Compound	Space group	Method	Computed smallest direct gap [eV]
ordered Mg0.5Cd0.5Se	No. 122	DFT-LDA	1.570